Simulation summary

Crystal	Space group	Method	Remark	Magnetization M [μB per atom]
Sn2Pd4Co2Sc5Sb3	I-4m2, tetragonal	DFT (r2SCAN)	the magnetic order is undecided	0.00